First-principles data

Within MACE-MPA-0 (machine-learned potential), Sc₂MnAgC (space group P4/mmm) is found to have a Hill shear modulus of 47.18 GPa, an E_VRH of 116.8 GPa, a νH of 0.238, a longitudinal wave velocity of the polycrystalline aggregate of 4.970 km s⁻¹, a polycrystalline shear wave velocity of 2.913 km s⁻¹ and an elastic Debye temperature θD of 383.1 K.